Computed values

formula & symmetry & theory & E_f [eV per atom] \\
\hline
Sr2Rh4BiSb3 & P-4m2, #115 & r²SCAN & -0.7 \\